With hybrid DFT (HSE06), we obtain for BaCaMnO4 (space group #107) (uniaxial [001] strain of +1%) (remark: doubtful) an electron effective mass m* of 0.44 m_e.
With SG4, we obtain for Sc2GeO5 (space group #15) (uniaxially strained by +2% along [010], zero transverse strain) an electron effective mass m* of 0.81 m_e.
Calculations on Y4Hf3Zr3O18 (space group #8) (under 7.5 GPa pressure) with DFT (r2SCAN) (remark: doubtful) yield an electron effective mass m* of 0.94 m_e.
With DFT-PBEsol, we obtain for CdHgZn4S6 (space group #156) an electron effective mass m* of 0.13 m_e.
Calculations on half-Heusler YNiSb (under biaxial strain of -0.8% in the (001) plane) with DFT-PBEsol (remark: doubtful: the gap is so narrow that the bands may be inverted) yield an electron effective mass m* of 0.77 m_e.
With GAM, we obtain for C16H10ZnN4O2 (space group #2) (uniaxial [100] strain of -1.2%) (remark: doubtful) an electron effective mass m* of 5.84 m_e.
With DFT-PBEsol, we obtain for CsNaOsO4 (space group #82) an electron effective mass m* of 3.55 m_e.
With MS-PBEl, we obtain for CaB2Se4 (space group #66) (lattice fixed to that of CaB2S4) an electron effective mass m* of 0.43 m_e.
With rVV10, we obtain for F (space group #166) (under 2 GPa pressure) (remark: doubtful: two programs disagree under rVV10) an electron effective mass m* of 1.32 m_e.
Calculations on CS2 (space group #64) (under 3 GPa pressure) with HISS (remark: doubtful) yield an electron effective mass m* of 0.88 m_e.
With DFT (r2SCAN), we obtain for C8H7ClO2Ru (space group #2) (under biaxial strain of +1% in the (001) plane) (remark: doubtful) an electron effective mass m* of 3.27 m_e.
With DFT (LDA), we obtain for C14H10In2Cl4O4 (space group #2) (remark: doubtful) an electron effective mass m* of 3.65 m_e.